[transition-state theory on HSE06-D3(BJ)//r2SCAN+rVV10] amorphous HfO2 with 6.7 OH/nm², tetrakis(dimethylamido)hafnium adsorbed on a full inhibitor layer of 1,2,4-triazole (bound by triazole + OH* → C2H2N3* + H2O; 4.2 per nm²), less one molecule per cell,, 1.19 nm² slab cell, gas phase at 10 Pa (remark: not checked against measurements; one patch of a glass that a learned potential made; with estimated vibrations): log10 of the fractional coverage of physisorbed or chemisorbed intact molecules in equilibrium with the gas at 250 °C, not counting reactions = -9.6